Simulation summary

[PET-OMat-S (machine-learned potential)] La4ZrSc3Bi2Sb2 (No. 5) (remark: doubtful: the cell and its end members may not have kept one structure): energy of mixing from La2Sc2BiSb and La2Zr2BiSb in the I4mm structure = 9.339 meV/atom
[HSEsol] La4Zr3ScBi2Sb2 (No. 5) (remark: doubtful: the cell and its end members may not have kept one structure): energy of mixing from La2Sc2BiSb and La2Zr2BiSb in the I4mm structure = 17.49 meV/atom